Computed values

Pb2SbBr(10-14) surface (No. 166)
functional: r2SCAN+rVV10
surface energy: 0.37 J/m²

Cu3SrBa2O7(011) surface (No. 47)
functional: r2SCAN
surface energy: 0.96 J/m²

CoZr3(041) surface (No. 63), without spin polarization
functional: PBEsol
surface energy: 1.85 J/m²

WNbAlMgN4(001) surface (No. 57)
functional: r2SCAN
surface energy: 2.78 J/m²

Ba2NaBrO6(210) surface (No. 225)
functional: r2SCAN
surface energy: 0.88 J/m²

Mn2Cr3(105) surface (No. 139)
functional: r2SCAN+rVV10
surface energy: 2.08 J/m²

aluminum phosphate(211) surface (No. 83)
functional: r2SCAN
surface energy: 0.21 J/m²

Er4MgMn (F-43m), (111) surface
functional: r2SCAN
surface energy: 0.98 J/m²

PdMn22B6(110) surface (No. 225)
functional: r2SCAN
surface energy: 2.11 J/m²

Re2RuO6(102) surface (No. 136)
functional: r2SCAN
surface energy: 1.53 J/m²

TaRuNiTe2(001) surface (No. 62), without spin polarization
functional: r2SCAN+rVV10
surface energy: 0.23 J/m²

FeNi2SbO6(0001) surface (No. 146)
functional: r2SCAN+U
remark: may be polar
surface energy: 1.24 J/m²

In2GeS (I-42d), (211) surface
functional: r2SCAN+rVV10
surface energy: 0.67 J/m²

AgYO2(20-21) surface (No. 194)
functional: r2SCAN
remark: may be polar
surface energy: 1.04 J/m²

Pd11NiLa3Ca(111) surface (No. 42), without spin polarization
functional: r2SCAN
surface energy: 1.22 J/m²

CoW2NbB3(170) surface (No. 63)
functional: r2SCAN
surface energy: 3.63 J/m²